First-principles data

compound	symmetry	functional	remark	mixing energy relative to BaAu2P4 and BaCu2P4 in the Fddd structure [meV/atom]
BaCuAuP4	Fdd2	r2SCAN0	doubtful: it includes the strain energy of another functional's geometry	-2.954